We ran r²SCAN+U on Ca4NiHf3O12 (P-1) and found that its compression modulus is 172 GPa.

When Fe₄Ir₃Al (No. 11) is calculated with r2SCAN, the compression modulus is 230 GPa.

When Ba₅Sn₄O₁₃ (No. 123) is calculated with r2SCAN, the compression modulus is 139 GPa.

We ran r²SCAN+rVV10 on RbTaNb₂O₈ (No. 63) and found that its compression modulus is 74 GPa.

When TaOsIrZn (No. 216) is calculated with r2SCAN, the compression modulus is 279 GPa.

We ran r2SCAN on Co₃Ni₄ZnGa₄ (No. 51) and found that its compression modulus is 173 GPa.

When Hf₃Ge₂N₂ (No. 164) is calculated with r2SCAN, the compression modulus is 170 GPa.

We ran r²SCAN+rVV10 on Na₄Li₂RhSb₄ (No. 128) and found that its compression modulus is 41 GPa.

When RhCdSn (No. 38) is calculated with r2SCAN, the compression modulus is 109 GPa.

We ran r2SCAN on Th₂Tc₂CoNiSi₄ (No. 72) and found that its compression modulus is 155 GPa.

When K₅In(CN₂)₃ (No. 1) is calculated with r²SCAN+rVV10, the compression modulus is 33 GPa.

When ThSiSeS₃ (No. 5) is calculated with r2SCAN, the compression modulus is 52 GPa.

We ran PBEsol on ReAlSi (No. 107) and found that its compression modulus is 220 GPa.

We ran r2SCAN on fluorite EuF₂ and found that its compression modulus is 77 GPa. As measured, it has a bulk modulus of 64.4 GPa (fluorite, single crystal, 300 K, adiabatic, from single-crystal constants, ultrasonic pulse).

We ran PBEsol on Co₂₁Ge₂C₆ (No. 225) and found that its compression modulus is 295 GPa.

When Pt6InGa5 (P6/mmm) is calculated with r2SCAN, the compression modulus is 158 GPa.

When SrPd₉Hg₂ (No. 139) is calculated with r2SCAN, the compression modulus is 127 GPa.

We ran r²SCAN+rVV10 on AlSb (No. 216) and found that its compression modulus is 57 GPa. In experiments on it, the bulk modulus is 57 GPa (zincblende, EDXD).

When Mn3Pd6Pb (C2/m) is calculated with r2SCAN, the compression modulus is 139 GPa.

When Sr₇In₃O₂ (No. 65) is calculated with r2SCAN, the compression modulus is 40 GPa.

When Ra₅Hg₃Sb (No. 63) is calculated with r²SCAN+D4, the compression modulus is 20 GPa.

We ran r2SCAN on Sr₄NiPd₃B₄N₄ (No. 49) and found that its compression modulus is 112 GPa.

We ran r2SCAN on CeBiHf6Si8O32 (Cm) and found that its compression modulus is 213 GPa.

When Nb₄Rh₁₇Te₄ (No. 38) is calculated with r2SCAN, the compression modulus is 135 GPa.

We ran r²SCAN+rVV10 on CoSbSe (No. 31) and found that its compression modulus is 115 GPa.

We ran r2SCAN on NaGa₃O₅ (No. 12) and found that its compression modulus is 151 GPa.

We ran r2SCAN on alpha-Mg₂V₂O₇ and found that its compression modulus is 102 GPa.

We ran r2SCAN on V₂B (No. 140) and found that its compression modulus is 255 GPa.

We ran r2SCAN on MgTi₇Al₈ (No. 139) and found that its compression modulus is 110 GPa.

We ran r2SCAN on CoSc₅S₄ (No. 87) and found that its compression modulus is 87 GPa.

When Ba4NiPt3Si4 (R3) is calculated with r2SCAN, the compression modulus is 77 GPa.

We ran r2SCAN on ZrCu₂Ge₂ (No. 139) and found that its compression modulus is 134 GPa.